* cubic ZrO2: HSEsol calculated band gap 5.0 eV [experiment: band gap = 5.8 eV (cubic fluorite, indirect)]
* Sn2Cd3S2Se3 in R3m, same cell size and shape as Sn2Ge3S2Se3: r²SCAN calculated band gap 0.0 eV
* Ru4PdGa5 in P4/mmm: HSE calculated band gap 0.0 eV
* SrLaRu2Ge2 in P4mm: r²SCAN+SOC calculated band gap 0.0 eV
* Au2HgSiS3Te in Cm: HSE calculated band gap 0.6 eV
* C5FeO5 in C2/c, at 2 GPa: HSE06+D3 calculated band gap 4.8 eV
* Au2In in Pnma: GGA-PBEsol calculated band gap 0.0 eV
* A15 Ti3Au: GGA-PBEsol calculated band gap 0.0 eV [experiment: band gap = 0 eV (A15, a metal, no gap)]
* Sc3CP in Cmcm: HSE12 calculated band gap 0.0 eV
* HfZr2PdNi3Sb4 in Pm, (001) plane strained biaxially by +1.6%: GGA-PBEsol calculated band gap 0.0 eV
* Pd3S in Cmcm, ε_[100] = -3%, uniaxial: HISS calculated band gap 0.0 eV
* Bi2Si3O9 in P6_3/m, at 4 GPa: BLYP calculated band gap 3.6 eV
* LaAlSe2 in Cm, at 1.5 GPa: GW (G0W0 from r²SCAN) (remark: doubtful) calculated band gap 1.0 eV
* In2AlP2As in P3m1, (0001) plane strained biaxially by -0.8%: TASK calculated band gap 1.8 eV
* CsRbMg2Bi2 in P4mm: DD-r²SCANH calculated band gap 1.3 eV
* FeCl3, two-dimensional structure: HSEsol (remark: not the ground state) calculated band gap 2.7 eV
* CsCoC4O4 in I-4, (001) plane strained biaxially by -1.5%: HSE calculated band gap 5.0 eV
* TaMoN2 in Pmm2, Pmm2 atomic arrangement with 17% mixed pairs: HISS calculated band gap 0.0 eV
* Cs2PbF2Br4 in C2/m, same cell size and shape as Cs2SnF2Br4: r²SCAN calculated band gap 1.4 eV
* CoAlGe in P4/nmm: PBEsol+DMFT calculated band gap 0.0 eV
* Rb2KCrI6 in P-3m1: HSE calculated band gap 2.1 eV
* Cs2LiLuI6 in P4/mmm, P4/mmm order with 67% unlike pairs: HSE calculated band gap 3.8 eV
* Sn2BiNbO6 in R3: HSE calculated band gap 2.6 eV
* Kr in Im-3m, at 2 GPa: HISS calculated band gap 9.5 eV [experiment: Kr (solid, Fm-3m) at ambient pressure: band gap = 11.7 eV (from Wannier series limit, n=2 and 3 lines, optical exciton series)]